Computed values

Within ωB97X-D3(BJ), RuOF4 + HBr → Ru(OH)BrF4 (addition, gas phase) is found to have a q_Hirshfeld(Ru) in the first reactant of 1.00 e, a H–Br interatomic distance for the bond undergoing reaction in the second reactant of 1.42 Å and a Mayer bond order in reactant 2 of the H–Br bond involved in the reaction of 0.99.